Compound  Space group  Method  Remark  Result
rhombohedral ordered MgS0.5Te0.5  R3m  PET-OMAD-S (machine-learned potential)  -  volume 27.5 Å³/atom
hexagonal BaAgP  P6_3/mmc  r2SCAN meta-GGA  without LO-TO splitting  top optical phonon 217 cm-1